Computed values

Q: What does r²SCAN + spin-orbit coupling give for monoclinic Rb2CaCd2Te4 (C2/m)?
A: The electronic band gap at the r2SCAN+SOC level is 1.68 eV.

Q: What does r²SCAN+rVV10 give for monoclinic Ba6PoSe5 (C2/m)?
A: The Vzz at the Po nucleus is -0.70 ×10²¹ V/m² and the polonium electric field gradient (EFG) asymmetry parameter is 0.13.